Computed values

crystal & symmetry & case & theory & result \\
\hline
SnTl2Cl6 & Fm-3m, No. 225 & biaxial ε∥ = -2.4%, (001) plane & DFT-PBEsol & strain-induced change in total energy 2.955 meV/atom; average of the two in-plane principal stresses (tension taken as positive) -0.799 GPa \\
Ga3Cd5 & Pmmm, No. 47 & biaxial ε∥ = +3%, (010) plane & PET-MAD-S 1.6 (machine-learned potential) & strain-induced change in total energy 6.111 meV/atom; average of the two in-plane principal stresses (tension taken as positive) 1.420 GPa \\
inverse spinel SnMg2O4 & Imma, No. 74 & strained +1.5% in shear between [010] and [001] & rigid-ion Morse (force field) & strain-induced change in total energy 0.734 meV/atom; shear stress τ 1.348 GPa \\
CaF2 & Fm-3m & +1.5% uniaxial strain along [110], other dimensions held & DFT-PBE & strain-induced change in total energy 1.252 meV/atom; uniaxial tensile stress (negative in compression) 1.870 GPa \\
Co3IrSi4 & R3, No. 146 & ε_[0001] = -1%, uniaxial & GFN1-xTB (tight binding) & strain-induced change in total energy 0.593 meV/atom; uniaxial tensile stress (negative in compression) -1.553 GPa \\
C40 TaGe2 & - & ε_[0001] = -1.5%, uniaxial & PET-OMat-S (machine-learned potential) & strain-induced change in total energy 3.399 meV/atom; uniaxial tensile stress (negative in compression) -4.377 GPa \\
Ru2TiTa & P4/mmm, No. 123 & strained +4.5% in shear between [110] and [001] & MACE-MPA-0 (machine-learned potential) & strain-induced change in total energy 6.647 meV/atom; shear stress τ 3.150 GPa \\
Co7Ni & Pmm2 & -0.75% biaxial strain in the (001) plane & MEAM (force field) & strain-induced change in total energy 1.368 meV/atom; average of the two in-plane principal stresses (tension taken as positive) -2.683 GPa \\